Calculated properties

| Crystal | Space group | Case | Method | Remark | Bond length d of the most stretched Ge–Ge pair at a shear strain of 17.5% [Å] | Bond length d of the most stretched Ge–Ge pair at a shear strain of 21% [Å] | Bond length d of the most stretched Ge–Ge pair at a shear strain of 24.5% [Å] | Bond length d of the most stretched Ge–Ge pair at a shear strain of 28% [Å] | Bond length d of the most stretched Ge–Ge pair at a shear strain of 31.5% [Å] |
|---|---|---|---|---|---|---|---|---|---|
| Ge | Fd-3m, no. 227 | ordered alloy with O substituting for 1 of 16 Ge atoms, neutral orthorhombic Imm2 Ge15O under [11-2] shear loading on (111), otherwise stress-free | r2SCAN | the cell distorts with no load, and only one orientation of that was followed | 2.696 | 2.717 | 2.739 | 2.755 | 2.759 |